Calculations on a surface Co atom (bonded to 9 Co, and to 2 C of the adsorbate; 0.3 Å above the adsorbate-free surface's top heavy atom) beside intact adsorbed CoCp(CO)2 on clean (0001) surface of cobalt (adsorption density 1.19 nm⁻²) with r2SCAN ΔSCF on r2SCAN+rVV10 geometries (remark: its lab check passed, but had no case like this; its calibration, in a metal, may not carry over; about the mean of a spin-split line) yield a Co 2p3/2 binding energy (referenced to the Fermi level, calibrated to one measured line) of 778.31 eV. With r2SCAN ΔSCF on r2SCAN+rVV10 geometries, we obtain for a surface Co atom (bonded to 7 Si, and to Br of the adsorbate; 0.5 Å below the adsorbate-free surface's top heavy atom; one of 2 alike) beside reacted SiBr4 (split into Br2Si (on Co and Si) and 2 × Br (on Co and Si)) on bare CoSi₂(111) slab whose topmost trilayer is Si–Co–Si (adsorption density 0.91 nm⁻²) (remark: its lab check passed, but had no case like this; its calibration, in a metal, may not carry over; other products may be lower) a Co 2p3/2 binding energy (referenced to the Fermi level, calibrated to one measured line) of 778.29 eV.